Computed values

tetragonal AlScSi2 in I-4m2
functional: r2SCAN
dNN(Al–Si): 2.68 angstrom
dNN(Sc–Si): 2.68 angstrom

tetragonal Sn3IrRh4Sr2 in P-4m2, 119Sn Mössbauer spectrum
functional: r2SCAN
average isomer shift relative to CaSnO3 or SnO2: 1.73 mm/s

monoclinic Sc4CTe2Se in P2/m
functional: r2SCAN
electronic density of states N(EF) with SO coupling: 0.39 per eV per atom

La2Hf2O7 in Cmc21
functional: HSE06
calculated energy gap: 5.67 eV
observed: La2Hf2O7 (Fd-3m): band gap = 5.6 eV (film, photoconductivity)

Hf2IrGe2 in P4/mbm
functional: r2SCAN
remark: metallic, and in good metals electrons carry most of the heat
ratio of bulk modulus to shear modulus: 1.96
compressional wave velocity: 4.74 km s⁻¹
S-wave velocity VS: 2.61 km s⁻¹
average sound velocity: 2.91 km s⁻¹
Debye temperature: 336 K
minimal lattice thermal conductivity (k_min): 0.84 W m-1 K-1

tetragonal rhenium nitride tetrachloride (ReNCl4) in I4
functional: r²SCAN+rVV10
hull distance: 108 meV per atom
energy of cohesion: 3.65 eV per atom
density: 4.20 g/cm³
energy of formation including the spin-orbit interaction: -0.633 eV per atom

orthorhombic InSr2SbSe5 in Cmc2_1
functional: r²SCAN+rVV10
modulus of the antimony nuclear quadrupole coupling e²Qq/h: 149 MHz
highest ν_NQR(Sb): 44.8 MHz

orthorhombic ZnMgNa2Sb2 in Ibam
functional: r²SCAN + spin-orbit coupling
spin-orbit-induced spin splitting in the valence band: 0.00 meV
α (VB spin splitting): 0.00 eV Å
spin splitting of the conduction band: 0.00 meV
spin-splitting parameter α of the conduction band: 0.00 eV Å